{"compound": "Au3In", "space_group": "Pmmn, #59", "method": "r²SCAN", "magnetic moment [μB per atom]": 0.00}
{"compound": "ZrNI on MoSSe", "method": "HSE06 with r2SCAN's spin-orbit shift", "calculated E_g(bottom layer) [eV]": 1.94, "calculated E_g(top layer) [eV]": 1.17}
{"compound": "In0.125Al0.5Ga0.375Sb/InAs heterojunction, pseudomorphic on InAs(001)", "method": "HSE06+SOC", "conduction-band offset (second layer minus the first layer) [eV]": -1.32, "valence-band offset (first layer minus the second layer) [eV]": 0.492, "calculated E_g(first layer) [eV]": 1.13, "calculated E_g(second layer) [eV]": 0.300}
{"compound": "Ni2Ir", "space_group": "Cmcm", "system": "partner: MgO(001), face: (1 3 1)", "method": "r2SCAN+rVV10", "adhesion energy per unit area on MgO(001) at the r²SCAN+rVV10 level [J/m2]": 1.03, "wetting ratio with the (001) surface of MgO calculated using r2SCAN with rVV10 nonlocal correlation": 0.20, "r2SCAN+rVV10 interface energy with MgO(001) [J/m2]": 2.77}
{"compound": "N-terminated tungsten carbide-type TaN (10−12)/Mo (110) interface", "method": "r2SCAN+rVV10", "work of separation W_sep [J/m2]": 3.71, "work of adhesion W_ad (at most 2γ_metal) [J/m2]": 3.71, "θ_c [degrees]": 84.2, "interlayer distance at the interface [Å]": 1.37}
{"compound": "P42/mnm TaO2(110) on C2/c LaNbO4(010)", "method": "r2SCAN+rVV10 with HSE06 band edges", "remark": "this method failed a lab check: a barrier's change between two metals on one substrate", "Φ_Bn [eV]": 0.768, "Φ_Bp [eV]": 4.49}
{"compound": "bilayer with MgBr2 on top of Mo0.25W0.75Se2", "method": "r2SCAN+rVV10 with HSE06 band edges", "conduction-band offset (top layer minus the bottom layer) [eV]": 1.44}
{"compound": "Ca (111)/CaIn2P2 (0001)", "method": "r2SCAN+rVV10 with HSE06 band edges", "remark": "this method failed a lab check: a barrier's change between two metals on one substrate", "Φ_Bn [eV]": 0.959, "Φ_Bp [eV]": 0.182}